- IrNiSi (F4̄3m): LDA formation energy -0.02 eV atom⁻¹